Calculated properties

Formula  Symmetry  Theory  Result
Rb2NaTcF6  I4/mmm  DFT (r2SCAN)  computed band gap Eg 0.88 eV
La2RhSn8  P4/mmm  DFT (r2SCAN)  La 5d PDOS at EF (states/eV/La atom) 0.26; La 4f PDOS at EF (states/eV/La atom) 0.15; Rh 4d PDOS at EF (states/eV/Rh atom) 0.24; Sn 5s PDOS at EF (states/eV/Sn atom) 0.055; Sn 5p PDOS at EF (states/eV/Sn atom) 0.24